Calculated properties

1. As1 In2 Sb1 (P3m1, #156): DFT-PBEsol volume 31.1 Å³ per atom
2. Sc2 Se1 Te2 (R$\bar{3}$m, #166), freestanding sheet, 1L: PBE+D3(BJ) mean distance to the nearest neighbour 2.820 Å, height between the outermost atoms 6.675 Å, lattice constant a 3.949 Å
3. Al3 Ga2 In1 Sb6 (Cm, #8): DFT-PBEsol lattice constant a 7.594 Å, lattice constant b 13.18 Å, lattice constant c 7.599 Å, density 4.936 g/cm³, mean distance to the nearest neighbour 2.668 Å, mean distance from In to its 4 nearest neighbours 2.794 Å
4. H2 O6 V2 Zr1 (P$\bar{3}$m1, #164), freestanding sheet, N = 2 layers: PBE+D3(BJ) computed band gap 2.67 eV
5. Sc2In2Al3GaO12 (R3): DFT (LDA) (remark: doubtful: it includes the strain energy of another functional's geometry) energy of formation -2.94 eV per atom
6. Ti2Zn, (001) film, about 11 Å thick, with Hf for the outermost Ti: DFT-PBEsol mean distance to the nearest neighbour 2.772 Å, height between the outermost atoms 9.112 Å, distance from a replaced site to the nearest atom of the rest of the film 2.812 Å
7. Ge1 Si3 W2 (Cmmm, #65), neutral $\mathrm{Ge_{Si}}$ defect (next to 1 Ge, 4 Si and 5 W), 24-atom supercell: DFT-PBEsol density of states within about 0.4 eV of the Fermi level 0.169 states/eV per atom
8. Ga3 In1 O6 (R3, #146): DFT-PBEsol static permittivity 15.0
9. Co2 Si1 (001) surface (Pnma, #62), thickness t = 3.5 Å: CHGNet 0.3.0 (machine-learned potential) surface energy 1.96 J/m²
10. Al1 In1 P1 Sb1 (Cm, #8): PBE+D3(BJ) (remark: doubtful: it includes the strain energy of another functional's geometry) energy of mixing from In2PSb and Al2PSb in the Cm structure 17.29 meV/atom
11. zinc-blende GaP (F-43m), (110) surface, 5.8 Å film: HSE06@PBE computed band gap 0.99 eV [experiment: bulk GaP (zincblende, F-43m): band gap = 2.27 eV (300 K)]
12. Ca1 Fe2 P2 (101) surface (I4/mmm, #139), thickness t = 7.1 Å: DFT-PBE (remark: doubtful) mean distance to the nearest neighbour 2.324 Å, distance between the film's outermost nuclei 6.135 Å, shortest distance between two atoms 2.144 Å